{"compound": "RuNi2Li3O6", "space_group": "C2/m", "method": "r2SCAN+U", "formation enthalpy [eV atom⁻¹]": -1.67}
{"compound": "PuNa2RbF6", "space_group": "R3", "method": "r2SCAN+U", "formation enthalpy [eV atom⁻¹]": -3.40}